DFT results

SrNi2Cu intermetallic in R3m by r2SCAN → field gradient Vzz (Sr) -9.26 ×10²¹ V/m², field gradient's asymmetry (Sr) 0.00, quadrupole coupling size (Sr) 68.3 MHz, highest NQR line (Sr) 11.4 MHz, field gradient Vzz (Cu) 5.84 ×10²¹ V/m², field gradient's asymmetry (Cu) 0.00
Ba2RhSn2 intermetallic in C2/m by r2SCAN → field gradient Vzz (Rh) 5.81 ×10²¹ V/m², field gradient's asymmetry (Rh) 0.23
Cs3RhO3 in Cmcm by r²SCAN+rVV10 → field gradient Vzz (Rh) -41.0 ×10²¹ V/m², field gradient's asymmetry (Rh) 0.10
Ti4CrMn5 intermetallic in P4/mmm by r2SCAN → field gradient Vzz (Cr) -1.60 ×10²¹ V/m², field gradient's asymmetry (Cr) 0.00, quadrupole coupling size (Cr) 5.80 MHz, highest NQR line (Cr) 2.90 MHz
FeMnSi2O6 in C2/c by r²SCAN+U → field gradient Vzz (Mn) -2.92 ×10²¹ V/m², field gradient's asymmetry (Mn) 0.72, quadrupole coupling size (Mn) 23.3 MHz, highest NQR line (Mn) 6.45 MHz, field gradient Vzz (Fe) 8.92 ×10²¹ V/m², field gradient's asymmetry (Fe) 0.16
rhodium palladium germanide (Rh2PdGe2) in P4/mbm by r2SCAN → field gradient Vzz (Ge) -7.14 ×10²¹ V/m², field gradient's asymmetry (Ge) 0.95, quadrupole coupling size (Ge) 33.9 MHz, highest NQR line (Ge) 5.21 MHz
europium tantalum oxide (EuTa2O6) in Pnma by r2SCAN → field gradient Vzz (Eu) 13.7 ×10²¹ V/m², field gradient's asymmetry (Eu) 0.01, quadrupole coupling size (Eu) 299 MHz, highest NQR line (Eu) 89.6 MHz, field gradient Vzz (Ta) -11.2 ×10²¹ V/m², field gradient's asymmetry (Ta) 0.46
rubidium thallium fluoride (Rb5TlF6) in C2/m by r2SCAN → field gradient Vzz (Tl) -0.177 ×10²¹ V/m², field gradient's asymmetry (Tl) 0.97
BaZnIn2Al in I-4m2 by r2SCAN → field gradient Vzz (Ba) 3.31 ×10²¹ V/m², field gradient's asymmetry (Ba) 0.00, quadrupole coupling size (Ba) 18.9 MHz, highest NQR line (Ba) 9.43 MHz, field gradient Vzz (Zn) -3.53 ×10²¹ V/m², field gradient's asymmetry (Zn) 0.00
rubidium calcium cadmium arsenide (Rb2CaCdAs2) in P-4m2 by r²SCAN+rVV10 → field gradient Vzz (Rb) -0.98 ×10²¹ V/m², field gradient's asymmetry (Rb) 0.28, quadrupole coupling size (Rb) 3.17 MHz, highest NQR line (Rb) 1.60 MHz, field gradient Vzz (Ca) 0.76 ×10²¹ V/m², field gradient's asymmetry (Ca) 0.00
C8H16CuN8Pt in P-1 by r²SCAN+rVV10 → field gradient Vzz (Cu) -8.28 ×10²¹ V/m², field gradient's asymmetry (Cu) 0.15, quadrupole coupling size (Cu) 44.1 MHz, highest NQR line (Cu) 22.1 MHz
C20H8N2S4 in P2_1/c by r²SCAN+rVV10 → field gradient Vzz (N) -9.04 ×10²¹ V/m², field gradient's asymmetry (N) 0.22, quadrupole coupling size (N) 4.47 MHz, highest NQR line (N) 3.59 MHz
lithium thallium tin telluride (LiTlSnTe2) in C2/m by r²SCAN+rVV10 → field gradient Vzz (Sn) -8.19 ×10²¹ V/m², field gradient's asymmetry (Sn) 0.24
V4MoMn5 intermetallic in P4/mmm by r2SCAN → field gradient Vzz (Mo) 0.82 ×10²¹ V/m², field gradient's asymmetry (Mo) 0.00, quadrupole coupling size (Mo) 0.437 MHz, highest NQR line (Mo) 0.131 MHz
Mo2WTe4Se2 in P-6m2 by r²SCAN+rVV10 → field gradient Vzz (W) -21.0 ×10²¹ V/m², field gradient's asymmetry (W) 0.00, field gradient Vzz (Mo) -5.26 ×10²¹ V/m², field gradient's asymmetry (Mo) 0.00, quadrupole coupling size (Mo) 2.80 MHz, highest NQR line (Mo) 0.839 MHz
Cd2As3I in C2/c by r²SCAN+rVV10 → field gradient Vzz (Cd) -13.9 ×10²¹ V/m², field gradient's asymmetry (Cd) 0.70, field gradient Vzz (I) -20.7 ×10²¹ V/m², field gradient's asymmetry (I) 0.12, quadrupole coupling size (I) 345 MHz, highest NQR line (I) 103 MHz
barium bismuth oxide (BaBi2O6) in P-31m by r2SCAN → field gradient Vzz (Ba) -6.43 ×10²¹ V/m², field gradient's asymmetry (Ba) 0.00, quadrupole coupling size (Ba) 36.7 MHz, highest NQR line (Ba) 18.3 MHz, field gradient Vzz (Bi) 9.09 ×10²¹ V/m², field gradient's asymmetry (Bi) 0.00
Ba2AgIn2 in C2/m by r2SCAN → field gradient Vzz (Ag) 18.3 ×10²¹ V/m², field gradient's asymmetry (Ag) 0.10
Co(C2H8N2)(C2O4) in P-1 by r²SCAN+rVV10 → field gradient Vzz (N) -6.79 ×10²¹ V/m², field gradient's asymmetry (N) 0.32, quadrupole coupling size (N) 3.35 MHz, highest NQR line (N) 2.78 MHz, field gradient Vzz (Co) -9.89 ×10²¹ V/m², field gradient's asymmetry (Co) 0.93
SrPd2CuGa4 in R-3m by r2SCAN → field gradient Vzz (Sr) 0.85 ×10²¹ V/m², field gradient's asymmetry (Sr) 0.00, quadrupole coupling size (Sr) 6.26 MHz, highest NQR line (Sr) 1.04 MHz, field gradient Vzz (Pd) 1.61 ×10²¹ V/m², field gradient's asymmetry (Pd) 0.00
AgAcSeS in R-3m by r²SCAN+rVV10 → field gradient Vzz (Ag) -2.21 ×10²¹ V/m², field gradient's asymmetry (Ag) 0.00, field gradient Vzz (Ac) 14.6 ×10²¹ V/m², field gradient's asymmetry (Ac) 0.00, field gradient Vzz (Se) -3.61 ×10²¹ V/m², field gradient's asymmetry (Se) 0.00
bismuth indium sulfide (BiInS) in Pnma by r²SCAN+rVV10 → field gradient Vzz (Bi) -8.10 ×10²¹ V/m², field gradient's asymmetry (Bi) 0.78, quadrupole coupling size (Bi) 82.6 MHz, highest NQR line (Bi) 13.1 MHz, field gradient Vzz (In) -13.6 ×10²¹ V/m², field gradient's asymmetry (In) 0.17
Sn4SbTe2Se in P2/m by r²SCAN+rVV10 → field gradient Vzz (Sb) 3.27 ×10²¹ V/m², field gradient's asymmetry (Sb) 0.29, quadrupole coupling size (Sb) 43.0 MHz, highest NQR line (Sb) 12.7 MHz, field gradient Vzz (Se) 1.79 ×10²¹ V/m², field gradient's asymmetry (Se) 0.56
Ba9PdPt3 intermetallic in P2_1/m by r2SCAN → field gradient Vzz (Pd) -4.95 ×10²¹ V/m², field gradient's asymmetry (Pd) 0.59, quadrupole coupling size (Pd) 79.0 MHz, highest NQR line (Pd) 22.4 MHz